Simulation summary

Sr4CuCoN4 in C2/m, (100) surface, 18.6 Å film / r²SCAN / electron affinity χ 1.74 eV